DFT results

At the PBEsol on HSE06 geometries level, the (Al_In–Mo_In) defect complex in bixbyite diindium trioxide (charge +2, spin 1/2, on the In site with 6 O at a mean 2.18 Å and the In site with 6 O at a mean 2.19 Å, about C1 symmetry, nucleus: In with 6 O at 2.12 to 2.38 Å, 3.35 Å from the atom with the most spin) (remark: rough, as it's sensitive to the k-mesh; the isotropic part lacks core polarization) shows an isotropic hyperfine coupling constant a_iso for ¹¹⁵In of 15.9 MHz and an anisotropic ¹¹⁵In hyperfine interaction constant b (A∥ = a + 2b) of 0.49 MHz.